DFT results

| Formula | Method | Remark | Barrier to pass through the sheet from its deepest physisorption well [eV] | Barrier from its well within the opening to the highest point of its way through [eV] |
|---|---|---|---|---|
| one H2O molecule on free-standing monolayer h-BN with a triangular nine-atom hole (six B and three N) whose 9 rim atoms each carry one H | RPBE-D3(0) on r2SCAN+rVV10 geometries | r2SCAN+rVV10 missed its lab check on the few such cases measured; the top lies outside the opening, and another way may avoid it; partly strain, at r2SCAN+rVV10's lattice constant | 0.207 | 0.211 |